formula & symmetry & system & method & result \\
\hline
BaClSbSr & R3m, #160 & - & GGA-PBEsol & elastic-constant Debye temperature T_D 161.7 K \\
CCrNTi & R3m, #160 & at 7.5 GPa & GGA-PBEsol & volume 8.7 Å^3/atom \\
CaClCs2I3 & Immm, #71 & - & PET-MAD-S 1.6 (machine-learned potential) & volume 46.5 Å^3/atom \\
Be2P3Pb2Sb & C2, #5 & - & r²SCAN & DOS near E_F (about ±0.2 eV) 0.045 states/eV per atom \\